With HSE06 on r2SCAN+rVV10 geometries, we obtain for monoclinic (P21/c) Hf0.5Zr0.5O2 with Ag on 6.25% of the cation sites and compensating vacancies on 4.69% of the O sites (stress-free, one quasi-random Hf15Zr15Ag2O61 cell) (remark: not checked against measurements) an energy referenced to the polar Pca21 structure of -55.7 meV per formula unit.